Simulation summary

Formula  System  Theory  Result
aqueous [Ni(C2H3O2)(H2O)5]⁺  octahedral, triplet, ligand bound by 1 carboxyl O; ligand, in any protonation state: acetate  ωB97M-V/SMD//B3LYP-D4 with no outer waters  Wiberg bond order from Ni to the ligand's carboxyl O 0.21; lowest Wiberg bond order from Ni to water 0.15; highest Wiberg bond order from Ni to water 0.16
[Ni(C4H2O4)(H2O)5] dissolved in water  octahedral, triplet, ligand bound by 1 carboxyl O; ligand, in any protonation state: maleate  ωB97M-V/SMD//B3LYP-D4 with no outer waters  Wiberg bond order from Ni to the ligand's carboxyl O 0.19; lowest Wiberg bond order from Ni to water 0.15; highest Wiberg bond order from Ni to water 0.17
aqueous [Ni(C4H4O5)(H2O)5]  octahedral, triplet, ligand bound by 1 carboxyl O, protonated at alcohol O; ligand, in any protonation state: L-malate  ωB97M-V/SMD//B3LYP-D4 with no outer waters  Wiberg bond order from Ni to the ligand's carboxyl O 0.19; lowest Wiberg bond order from Ni to water 0.15; highest Wiberg bond order from Ni to water 0.17
[Ni(C2O4)(H2O)4] dissolved in water  octahedral, triplet, ligand bound by 2 carboxyl O; ligand, in any protonation state: oxalate  ωB97M-V/SMD//B3LYP-D4 with no outer waters  Wiberg bond order from Ni to the ligand's carboxyl O 0.20; Wiberg bond order from Ni to water 0.15